Relaxed structures from a DFT study of interstitial O near the interface of monoclinic HfO2(001) on amorphous SiO2

They can include metastable forms and reference structures, such as a clean host or a free molecule. Learned potentials proposed many of the starting structures, and made any amorphous part.

A periodic cell (Hf50O179Si39, charge -2), relaxed in r2SCAN:
268
Lattice="11.4649 0 0 0.1224 11.5557 0 0 0 26.6217" pbc="T T T"
O 10.511 1.833 0.126
O 0.537 4.08 0.068
O 2.886 8.625 0.083
O 7.95 8.821 0.128
O 3.475 11.321 0.085
O 1.152 6.734 0.162
O 6.225 4.162 0.317
O 2.814 2.3 0.509
O 9.647 5.313 0.506
O 0.605 9.318 0.491
O 7.473 0.237 0.669
O 5.455 7.016 0.807
Hf 5.694 11.401 0.756
Hf 3.543 6.776 1.015
Hf 10.02 9.014 0.995
Hf 0.811 2.235 1.24
Hf 7.815 4.475 1.288
Hf 9.153 0.776 1.441
Hf 4.793 3.186 1.398
Hf 0.17 5.592 1.596
Hf 2.447 10.094 1.559
Hf 6.855 7.962 1.719
O 1.235 0.314 1.766
O 8.359 2.672 1.835
O 3.674 4.872 1.751
O 5.92 9.717 1.917
O 10.658 7.348 1.994
O 5.532 1.44 2.37
O 10.175 10.68 2.4
O 0.97 3.777 2.544
O 7.801 6.152 2.496
O 3.35 8.368 2.575
O 10.859 1.752 2.736
O 8.657 8.661 2.743
O 6.348 4.007 2.847
O 1.77 6.287 2.763
O 3.931 10.972 2.761
O 3.619 2.849 3.247
O 8.212 0.559 3.343
O 10.399 5.123 3.253
O 1.3 9.736 3.262
O 5.954 7.577 3.54
Hf 0.258 0.004 3.66
Hf 7.209 2.302 3.749
Hf 2.689 4.614 3.706
Hf 9.546 6.971 3.752
Hf 4.899 9.354 3.786
Hf 4.043 1.05 4.072
Hf 8.706 10.28 4.141
Hf 10.92 3.345 4.188
Hf 6.399 5.668 4.23
Hf 1.841 7.937 4.154
O 2.005 0.772 4.395
O 8.918 3.071 4.51
O 4.393 5.395 4.471
O 11.296 7.57 4.543
O 6.703 10.027 4.485
O 10.606 10.544 5.032
O 5.955 1.295 5.081
O 1.385 3.638 5.083
O 8.309 5.915 5.151
O 3.724 8.245 5.18
O 11.202 1.45 5.281
O 6.671 3.765 5.414
O 2.136 6.09 5.383
O 9.016 8.375 5.392
O 4.437 10.729 5.371
O 3.678 2.016 5.927
O 1.437 8.98 5.913
O 10.58 4.291 6.046
O 8.343 11.177 6.008
O 6.041 6.56 6.097
Hf 1.657 1.722 6.28
Hf 8.544 3.991 6.441
Hf 4.008 6.346 6.396
Hf 10.915 8.642 6.36
Hf 6.342 10.937 6.378
Hf 9.965 0.413 6.716
Hf 5.427 2.701 6.799
Hf 0.857 5.096 6.798
Hf 3.18 9.65 6.795
Hf 7.785 7.334 6.854
O 8.87 2.097 7.049
O 4.426 4.49 7.11
O 6.774 9.092 7.14
O 2.218 11.447 7.06
O 11.362 6.872 7.192
O 10.977 10.281 7.616
O 1.724 3.34 7.678
O 6.297 0.989 7.755
O 0.127 1.318 7.802
O 8.674 5.632 7.803
O 4.113 7.934 7.794
O 7.062 3.602 8.023
O 2.545 5.931 7.999
O 4.855 10.484 7.99
O 9.431 8.21 8.077
O 2.095 9.274 8.504
O 4.343 2.394 8.585
O 9.058 0.096 8.672
O 11.455 4.875 8.679
O 6.782 7.038 8.741
Hf 1.094 11.104 8.887
Hf 3.4 4.203 8.955
Hf 5.759 8.795 9.029
Hf 8.115 1.827 9.099
Hf 10.312 6.516 9.102
Hf 0.181 2.898 9.257
O 9.641 3.115 9.319
Hf 4.796 0.557 9.384
Hf 7.197 5.158 9.465
Hf 2.602 7.552 9.46
Hf 9.507 9.804 9.492
O 2.795 0.139 9.708
O 5.148 4.915 9.804
O 7.458 9.617 9.773
O 0.619 7.15 9.938
O 11.425 9.901 10.132
O 0.516 1.073 10.243
O 2.108 3.185 10.267
O 6.681 0.761 10.389
O 4.514 7.714 10.439
O 9.025 5.479 10.465
O 7.335 3.321 10.589
O 2.882 5.589 10.598
O 5.17 10.186 10.633
O 9.76 7.924 10.766
O 9.222 1.547 11.147
O 4.376 1.557 11.137
O 2.258 8.847 11.096
O 11.318 3.753 11.233
Hf 2.239 1.315 11.333
O 6.749 6.026 11.516
O 9.16 10.539 11.462
Hf 9.31 3.524 11.575
Hf 4.763 5.865 11.619
Hf 0.206 8.322 11.648
Hf 7.157 10.415 11.715
Hf 6.241 2.159 11.879
Hf 1.574 4.584 11.977
Hf 3.902 9.393 12.035
Hf 8.447 6.941 12.319
O 7.362 8.607 12.333
O 5.023 3.842 12.442
O 1.516 6.859 12.477
O 2.866 11.16 12.467
Hf 10.176 0.289 12.566
O 0.704 0.828 12.745
O 0.181 10.082 12.73
O 2.549 2.878 12.794
O 4.081 7.581 13.024
O 7.443 0.722 13.099
O 9.385 4.975 13.052
O 7.499 3.178 13.177
O 3.277 5.309 13.241
O 10.521 7.144 13.159
O 5.487 10.598 13.166
Si 1.468 10.925 13.385
O 9.762 2.09 13.536
Si 3.988 3.129 13.496
O 0.498 4.818 13.604
Si 2.716 6.805 13.565
O 4.845 1.654 13.656
Si 10.618 5.632 13.888
O 2.195 9.352 13.859
Si 8.218 1.966 13.969
Si 5.068 0.135 14.321
O 8.022 6.87 14.321
O 9.967 11.041 14.473
O 3.814 3.509 15.026
O 1.418 11.467 14.97
O 2.189 7.175 15.071
O 3.929 11.168 15.136
Si 1.613 8.7 15.258
O 11.484 8.902 15.383
O 6.128 0.326 15.516
O 10.474 5.489 15.508
O 8.032 1.987 15.583
Si 10.189 9.923 15.603
Si 8.102 7.573 15.743
O 8.876 8.988 15.665
Si 2.595 11.07 16.004
Si 6.736 1.507 16.423
O 6.627 7.847 16.361
Si 4.408 3.649 16.497
O 2.327 9.527 16.47
O 5.768 2.791 16.64
O 4.605 5.229 16.748
Si 10.148 5.851 17.037
O 8.787 6.701 16.964
O 10.367 10.518 17.138
O 2.619 0.462 17.272
O 3.283 3.071 17.495
O 11.381 6.737 17.644
O 4.413 7.791 17.593
Si 5.941 8.362 17.708
O 6.179 9.954 17.817
O 7.032 0.874 17.879
Si 4.015 6.239 17.867
O 2.431 6.053 17.996
O 9.993 4.61 18.123
Si 2.841 1.721 18.238
Si 1.057 6.414 18.743
Si 10.116 10.617 18.727
Si 6.995 11.038 18.708
O 1.419 1.992 18.911
O 6.485 7.76 19.134
O 8.514 10.584 19.077
O 4.745 5.78 19.243
O 10.703 0.419 19.267
O 4.019 1.366 19.271
Si 10.602 4.381 19.633
O 10.815 9.42 19.597
O 0.556 5.17 19.658
O 1.326 7.692 19.678
Si 0.234 1.52 19.89
Si 5.963 6.508 20.011
O 6.043 11.244 20.02
O 10.802 2.845 20.09
O 7.196 5.505 20.245
Si 0.688 8.972 20.397
O 1.804 10.161 20.398
Si 4.784 0.731 20.535
O 9.648 4.977 20.801
O 0.987 0.965 21.24
O 5.662 1.867 21.266
Si 8.188 5.079 21.449
O 3.589 0.105 21.476
O 5.356 6.9 21.475
Si 2.124 11.27 21.55
O 7.631 3.643 22.031
O 5.112 4.277 21.97
O 0.409 8.601 21.964
Si 6.125 3.044 22.252
Si 4.968 5.776 22.576
O 8.204 6.246 22.597
O 1.717 10.601 22.991
O 3.497 5.901 23.169
Si 0.711 9.351 23.375
O 5.985 2.41 23.749
O 5.975 5.879 23.837
Si 7.38 6.638 23.957
O 10.761 9.831 23.962
O 7.105 8.194 24.262
O 10.121 0.709 24.351
O 11.223 2.986 24.434
O 1.741 4.609 24.388
O 1.325 8.412 24.55
O 8.269 10.424 24.529
O 3.524 1.43 24.584
Si 3.231 5.163 24.602
O 10.754 5.517 24.751
Si 9.798 10.775 24.83
Si 4.821 2.409 24.866
O 4.202 3.892 24.895
Si 0.344 4.351 25.083
Si 11.097 1.61 25.228
O 8.187 6.029 25.221
Si 7.27 9.418 25.335
O 1.14 1.067 25.665
O 3.454 6.178 25.774
Si 9.705 6.229 25.757
O 5.942 10.201 25.76
Si 2.775 1.091 25.986
O 10.144 7.743 25.985
Si 1.385 8.219 26.166
O 5.266 1.834 26.334
O 9.981 10.768 26.439

A periodic cell (Hf50O179Si39, charge +2, net moment 2 μB), relaxed in HSE06:
268
Lattice="11.4649 0 0 0.1224 11.5557 0 0 0 26.6217" pbc="T T T"
O 0.519 4.093 0.031
O 10.482 1.848 0.08
O 2.877 8.656 0.072
O 7.935 8.863 0.089
O 3.437 11.334 0.076
O 1.186 6.745 0.205
O 6.119 4.158 0.284
O 2.771 2.306 0.492
O 9.642 5.302 0.537
O 0.586 9.317 0.489
O 7.447 0.278 0.6
Hf 5.682 11.418 0.623
O 5.462 7.021 0.738
Hf 3.551 6.797 0.902
Hf 9.992 9.036 0.939
Hf 0.771 2.252 1.188
Hf 7.726 4.518 1.206
Hf 9.113 0.817 1.374
Hf 4.694 3.204 1.354
Hf 2.392 10.115 1.523
Hf 0.12 5.603 1.56
Hf 6.813 8.023 1.646
O 3.59 4.924 1.741
O 1.175 0.33 1.76
O 8.287 2.717 1.792
O 5.825 9.752 1.862
O 10.621 7.376 1.99
O 5.455 1.478 2.351
O 7.734 6.192 2.441
O 10.112 10.72 2.38
O 0.894 3.795 2.522
O 3.267 8.374 2.553
O 10.807 1.772 2.717
O 8.603 8.698 2.694
O 6.287 4.055 2.801
O 1.647 6.291 2.826
O 3.829 10.982 2.776
O 3.521 2.872 3.205
O 10.319 5.143 3.227
O 8.13 0.587 3.265
O 1.231 9.757 3.256
O 5.881 7.61 3.473
Hf 0.197 0.018 3.614
Hf 7.125 2.316 3.642
Hf 2.609 4.641 3.658
Hf 9.479 6.992 3.669
Hf 4.817 9.369 3.714
Hf 3.955 1.074 3.993
Hf 10.842 3.376 4.119
Hf 6.301 5.717 4.135
Hf 1.75 7.954 4.1
Hf 8.646 10.327 4.06
O 1.916 0.818 4.389
O 6.635 10.067 4.438
O 8.839 3.059 4.495
O 4.304 5.425 4.459
O 11.205 7.596 4.549
O 5.844 1.338 5.022
O 10.522 10.572 5.028
O 1.286 3.66 5.084
O 8.197 5.955 5.1
O 3.623 8.271 5.146
O 11.132 1.49 5.321
O 8.922 8.412 5.338
O 4.354 10.739 5.337
O 6.583 3.801 5.364
O 2.047 6.095 5.407
O 3.578 2.07 5.878
O 10.484 4.403 5.949
O 1.348 8.99 5.922
O 8.264 11.327 5.916
O 5.94 6.618 6.034
Hf 1.582 1.765 6.235
Hf 8.466 4.087 6.299
Hf 3.916 6.393 6.333
Hf 10.826 8.668 6.287
Hf 6.263 10.994 6.259
Hf 9.876 0.466 6.67
Hf 5.305 2.766 6.671
Hf 0.764 5.081 6.739
Hf 7.68 7.383 6.744
Hf 3.089 9.686 6.713
O 2.095 11.469 7.02
O 8.955 2.283 7.141
O 4.342 4.554 7.111
O 6.686 9.15 7.082
O 11.296 6.875 7.198
O 10.852 10.332 7.622
O 6.2 1.084 7.654
O 1.629 3.382 7.696
O 8.552 5.683 7.753
O 3.976 7.989 7.753
O 0.075 1.347 7.943
O 4.764 10.555 7.918
O 6.988 3.654 7.976
O 2.429 5.945 8.03
O 9.342 8.24 7.976
O 8.826 0.154 8.524
O 4.249 2.447 8.506
O 2.01 9.346 8.537
O 11.139 4.727 8.637
O 6.649 7.063 8.67
Hf 1.062 11.151 8.835
Hf 7.884 1.919 8.886
Hf 3.303 4.216 8.893
Hf 5.641 8.835 8.901
Hf 10.228 6.538 8.96
Hf 4.68 0.622 9.258
Hf 0.115 2.897 9.338
Hf 9.367 9.891 9.293
Hf 7.048 5.22 9.376
Hf 2.461 7.58 9.409
O 2.672 0.31 9.634
O 7.379 9.567 9.697
O 5.046 4.915 9.832
O 9.613 2.554 9.908
O 0.491 7.135 9.899
O 11.242 10.16 10.174
O 6.559 0.871 10.251
O 1.954 3.244 10.292
O 8.908 5.485 10.413
O 4.389 7.749 10.385
O 0.43 1.04 10.534
O 7.307 3.34 10.54
O 5.112 10.225 10.5
O 2.795 5.61 10.628
O 9.66 7.981 10.613
O 4.281 1.653 11.049
O 8.95 10.95 11.127
O 2.077 8.71 11.191
Hf 2.3 1.178 11.511
O 11.217 3.968 11.474
O 6.644 6.144 11.452
Hf 9.167 3.678 11.636
Hf 4.672 5.917 11.605
Hf 7.037 10.471 11.564
Hf 0.101 8.262 11.686
Hf 6.091 2.219 11.785
Hf 10.733 11.554 11.806
Hf 1.597 4.575 11.897
Hf 3.859 9.409 11.905
Hf 8.418 7.085 11.963
O 7.457 8.714 12.327
O 2.984 11.074 12.26
O 4.955 3.878 12.502
O 1.226 6.641 12.675
O 11.022 9.854 12.662
O 9.611 1.683 12.777
O 2.478 2.881 12.823
O 7.173 0.688 12.853
O 7.601 3.088 13.043
O 3.87 7.582 12.968
O 0.701 0.625 13.116
O 9.161 5.131 13.092
O 10.26 7.266 13.126
O 5.439 10.491 13.061
O 3.115 5.279 13.304
Si 3.936 3.1 13.542
O 4.732 1.59 13.563
Si 8.223 1.703 13.633
Si 2.579 6.787 13.601
Si 5.016 0.045 14.212
Si 9.749 6.133 14.212
O 1.568 9.757 14.243
Si 0.823 11.236 14.424
O 8.39 6.875 14.735
O 0.277 2.979 15.027
O 3.902 11.017 15.021
O 10.768 11.022 15.002
O 3.817 3.45 15.068
O 2.205 7.351 15.062
O 8.182 1.672 15.25
O 6.117 0.253 15.357
O 10.535 5.535 15.493
Si 1.582 8.773 15.547
O 1.505 0.341 15.684
O 8.949 9.224 15.836
O 11.501 8.685 16.003
O 0.633 3.167 16.147
Si 8.37 7.74 16.117
Si 10.397 9.888 16.103
Si 6.87 1.383 16.22
Si 2.907 11.089 16.278
O 5.98 2.737 16.389
Si 4.575 3.556 16.486
O 6.869 7.75 16.608
O 2.477 9.556 16.65
O 4.743 5.141 16.721
Si 10.469 5.875 17.137
O 9.281 6.97 17.213
O 3.439 0.301 17.516
O 3.54 2.939 17.543
O 0.428 6.502 17.522
O 10.444 10.56 17.543
O 7.197 0.788 17.678
O 4.612 7.693 17.685
O 6.337 9.922 17.84
Si 6.088 8.341 17.89
Si 4.315 6.111 17.951
O 10.2 4.695 18.238
O 2.78 5.922 18.323
Si 3.113 1.636 18.387
O 1.547 1.612 18.738
Si 7.07 11.087 18.704
Si 1.352 6.397 18.851
Si 10.141 10.671 19.121
O 5.234 5.609 19.167
O 6.655 7.811 19.313
O 8.526 10.69 19.303
O 10.742 0.448 19.646
O 1.436 7.812 19.587
O 4.044 1.659 19.681
Si 10.823 4.427 19.762
O 0.709 5.308 19.842
Si 0.47 1.488 19.949
O 10.82 9.418 19.888
O 6.02 11.348 19.892
O 11.192 2.901 20.047
Si 6.231 6.462 20.096
O 7.509 5.553 20.379
Si 0.8 8.976 20.486
O 1.872 10.197 20.472
Si 4.895 0.758 20.706
O 9.859 4.857 20.98
O 1.294 1.051 21.289
O 5.919 1.712 21.492
O 5.439 6.8 21.468
Si 8.399 5.029 21.615
Si 2.28 11.261 21.64
O 3.889 11.54 21.604
O 5.251 4.179 21.953
O 0.602 8.506 22.024
O 7.782 3.612 22.163
Si 6.286 3.002 22.364
Si 5.035 5.67 22.549
O 8.355 6.177 22.776
O 3.54 5.795 23.075
O 1.778 10.601 23.053
Si 0.782 9.337 23.399
O 6.006 5.808 23.835
O 6.053 2.48 23.888
O 10.81 9.825 23.931
Si 7.385 6.587 24.023
O 10.124 0.704 24.305
O 1.68 4.707 24.343
O 7.099 8.15 24.259
O 11.229 2.988 24.392
Si 3.2 5.17 24.533
O 8.296 10.389 24.455
O 3.52 1.425 24.565
O 1.337 8.386 24.579
O 10.668 5.49 24.752
Si 9.817 10.764 24.767
Si 4.793 2.43 24.872
O 4.109 3.879 24.918
Si 0.31 4.364 25.043
Si 11.082 1.618 25.18
Si 7.279 9.416 25.262
O 8.103 6.022 25.374
O 1.117 1.09 25.665
O 3.45 6.221 25.677
O 5.952 10.213 25.678
Si 9.665 6.209 25.783
Si 2.753 1.101 25.956
O 10.128 7.715 26.002
Si 1.38 8.221 26.175
O 5.192 1.828 26.347
O 9.968 10.771 26.39

A periodic cell (Hf50O179Si39, charge +2, net moment 2 μB), relaxed in HSE06:
268
Lattice="11.4649 0 0 0.1224 11.5557 0 0 0 26.6217" pbc="T T T"
O 0.518 4.093 0.028
O 10.482 1.848 0.077
O 2.877 8.656 0.069
O 7.935 8.863 0.086
O 3.437 11.334 0.073
O 1.185 6.746 0.202
O 6.119 4.158 0.281
O 2.771 2.307 0.49
O 9.641 5.303 0.533
O 0.586 9.318 0.486
O 7.446 0.278 0.597
Hf 5.682 11.418 0.621
O 5.462 7.021 0.735
Hf 3.55 6.797 0.9
Hf 9.991 9.036 0.937
Hf 0.771 2.252 1.185
Hf 7.726 4.518 1.203
Hf 9.112 0.817 1.371
Hf 4.694 3.204 1.351
Hf 2.392 10.115 1.52
Hf 0.119 5.603 1.557
Hf 6.812 8.023 1.643
O 3.59 4.924 1.738
O 1.175 0.33 1.757
O 8.287 2.717 1.79
O 5.825 9.752 1.858
O 10.62 7.376 1.987
O 5.455 1.478 2.347
O 7.734 6.192 2.438
O 10.111 10.72 2.377
O 0.893 3.795 2.519
O 3.267 8.375 2.549
O 10.807 1.772 2.714
O 8.603 8.698 2.691
O 6.287 4.055 2.798
O 1.647 6.291 2.823
O 3.829 10.982 2.772
O 3.521 2.872 3.202
O 10.319 5.143 3.223
O 8.13 0.587 3.262
O 1.23 9.757 3.253
O 5.88 7.61 3.47
Hf 0.196 0.018 3.611
Hf 7.124 2.316 3.639
Hf 2.609 4.641 3.654
Hf 9.478 6.992 3.666
Hf 4.816 9.369 3.711
Hf 3.955 1.074 3.989
Hf 10.841 3.376 4.116
Hf 6.3 5.717 4.132
Hf 1.75 7.954 4.097
Hf 8.646 10.327 4.057
O 1.916 0.818 4.386
O 6.635 10.067 4.435
O 8.838 3.059 4.492
O 4.303 5.425 4.456
O 11.205 7.596 4.546
O 5.844 1.338 5.019
O 10.522 10.572 5.025
O 1.285 3.66 5.081
O 8.197 5.955 5.097
O 3.623 8.271 5.143
O 11.131 1.49 5.317
O 8.922 8.412 5.335
O 4.354 10.739 5.334
O 6.583 3.801 5.361
O 2.047 6.095 5.403
O 3.578 2.07 5.875
O 10.483 4.404 5.946
O 1.347 8.99 5.919
O 8.264 11.327 5.913
O 5.939 6.618 6.031
Hf 1.581 1.765 6.231
Hf 8.466 4.087 6.296
Hf 3.916 6.393 6.33
Hf 10.826 8.668 6.284
Hf 6.263 10.994 6.256
Hf 9.876 0.466 6.667
Hf 5.304 2.766 6.668
Hf 0.764 5.081 6.736
Hf 7.68 7.383 6.741
Hf 3.089 9.686 6.71
O 2.095 11.469 7.017
O 8.955 2.283 7.138
O 4.341 4.554 7.108
O 6.686 9.15 7.079
O 11.296 6.875 7.195
O 10.851 10.332 7.618
O 6.2 1.084 7.651
O 1.629 3.382 7.693
O 8.551 5.682 7.75
O 3.976 7.989 7.75
O 0.074 1.347 7.939
O 4.763 10.555 7.915
O 6.987 3.654 7.973
O 2.429 5.945 8.026
O 9.342 8.24 7.973
O 8.826 0.154 8.521
O 4.249 2.447 8.504
O 2.009 9.346 8.534
O 11.138 4.727 8.634
O 6.649 7.063 8.667
Hf 1.062 11.151 8.832
Hf 7.883 1.919 8.882
Hf 3.303 4.216 8.89
Hf 5.641 8.834 8.898
Hf 10.227 6.538 8.956
Hf 4.679 0.622 9.255
Hf 0.115 2.897 9.334
Hf 9.366 9.891 9.289
Hf 7.048 5.22 9.372
Hf 2.46 7.58 9.405
O 2.672 0.31 9.631
O 7.378 9.567 9.694
O 5.045 4.916 9.829
O 9.613 2.554 9.905
O 0.49 7.135 9.896
O 6.559 0.87 10.248
O 11.242 10.16 10.171
O 1.954 3.243 10.289
O 8.908 5.485 10.41
O 4.389 7.749 10.382
O 0.43 1.04 10.531
O 7.307 3.34 10.537
O 5.112 10.225 10.497
O 2.794 5.61 10.624
O 9.659 7.981 10.61
O 4.281 1.653 11.046
O 8.949 10.95 11.124
O 2.076 8.709 11.188
O 6.644 6.144 11.45
Hf 2.3 1.178 11.507
O 11.217 3.968 11.471
Hf 9.167 3.678 11.633
Hf 4.671 5.917 11.601
Hf 7.036 10.471 11.56
Hf 0.101 8.262 11.683
Hf 6.091 2.218 11.781
Hf 10.733 11.554 11.803
Hf 1.597 4.574 11.894
Hf 3.859 9.409 11.901
Hf 8.417 7.085 11.96
O 7.456 8.714 12.324
O 2.983 11.074 12.257
O 4.955 3.878 12.499
O 1.226 6.641 12.671
O 11.022 9.854 12.66
O 7.173 0.688 12.85
O 9.611 1.683 12.774
O 2.478 2.881 12.82
O 7.6 3.087 13.04
O 3.87 7.583 12.965
O 0.701 0.625 13.113
O 9.162 5.13 13.088
O 10.259 7.266 13.122
O 5.439 10.491 13.058
O 3.115 5.28 13.3
Si 3.937 3.1 13.539
O 4.732 1.59 13.561
Si 8.222 1.702 13.63
Si 2.579 6.787 13.597
Si 5.016 0.045 14.21
Si 9.748 6.133 14.208
O 1.568 9.758 14.239
Si 0.822 11.237 14.42
O 8.387 6.874 14.728
O 0.28 2.984 15.025
O 3.902 11.017 15.018
O 10.767 11.022 14.997
O 3.819 3.452 15.065
O 2.204 7.351 15.059
O 8.182 1.671 15.246
O 6.117 0.251 15.353
O 10.533 5.536 15.49
Si 1.581 8.773 15.543
O 1.504 0.341 15.681
O 8.947 9.223 15.827
O 11.499 8.684 15.997
O 0.638 3.173 16.144
Si 8.365 7.74 16.109
Si 10.395 9.887 16.097
Si 6.87 1.381 16.217
Si 2.906 11.089 16.276
O 5.981 2.735 16.387
Si 4.577 3.555 16.483
O 6.863 7.754 16.598
O 2.475 9.556 16.646
O 4.747 5.14 16.721
Si 10.463 5.877 17.134
O 9.273 6.969 17.207
O 3.437 0.3 17.514
O 3.54 2.938 17.538
O 0.419 6.508 17.523
O 10.439 10.557 17.538
O 7.198 0.786 17.675
O 4.609 7.692 17.681
O 6.335 9.921 17.839
Si 4.311 6.11 17.948
Si 6.086 8.34 17.885
O 10.196 4.696 18.234
O 2.773 5.921 18.307
Si 3.112 1.636 18.383
O 1.546 1.614 18.735
Si 7.069 11.086 18.702
Si 1.348 6.396 18.846
Si 10.14 10.668 19.116
O 5.222 5.609 19.171
O 6.655 7.805 19.305
O 8.525 10.687 19.301
O 10.742 0.445 19.64
O 1.438 7.808 19.589
O 4.043 1.66 19.677
Si 10.82 4.425 19.756
O 0.708 5.303 19.835
Si 0.468 1.487 19.944
O 10.82 9.414 19.882
O 6.019 11.349 19.889
O 11.186 2.899 20.041
Si 6.227 6.46 20.093
O 7.504 5.548 20.374
Si 0.8 8.974 20.483
O 1.871 10.196 20.468
Si 4.894 0.759 20.703
O 9.858 4.858 20.974
O 1.292 1.05 21.285
O 5.917 1.712 21.49
O 5.442 6.802 21.467
Si 8.397 5.029 21.61
Si 2.278 11.261 21.636
O 3.887 11.54 21.6
O 5.251 4.18 21.951
O 0.6 8.507 22.022
O 7.782 3.611 22.159
Si 6.285 3.003 22.361
Si 5.035 5.672 22.547
O 8.352 6.178 22.77
O 1.776 10.601 23.049
O 3.54 5.796 23.072
Si 0.78 9.337 23.396
O 6.005 5.809 23.834
O 6.053 2.481 23.886
O 10.809 9.825 23.929
Si 7.385 6.588 24.018
O 10.124 0.704 24.302
O 1.68 4.707 24.34
O 7.1 8.151 24.255
O 11.229 2.989 24.389
Si 3.199 5.17 24.53
O 8.295 10.39 24.452
O 3.519 1.425 24.562
O 1.336 8.386 24.576
O 10.669 5.491 24.748
Si 9.816 10.764 24.765
Si 4.793 2.43 24.869
O 4.109 3.88 24.915
Si 0.31 4.364 25.04
Si 11.081 1.618 25.177
Si 7.278 9.416 25.259
O 8.104 6.023 25.369
O 1.116 1.091 25.662
O 3.449 6.221 25.675
O 5.951 10.213 25.675
Si 9.665 6.209 25.779
Si 2.753 1.102 25.953
O 10.128 7.715 25.998
Si 1.379 8.221 26.172
O 5.192 1.829 26.344
O 9.967 10.772 26.387
